formula  method  In-C distance (reacting bond in the first reactant) [Å]  In-C Mayer bond order (reacting bond in the first reactant)  Hirshfeld charge on the In in the first reactant [e]  Si-H distance (reacting bond in the second reactant) [Å]  Si-H Mayer bond order (reacting bond in the second reactant)  Hirshfeld charge on the Si in the second reactant [e]
the gas-phase ligand exchange InH2(CH3) + SiH4 → InH3 + SiH3CH3  ωB97X-D3(BJ)  2.14  1.02  0.50  1.48  0.96  0.29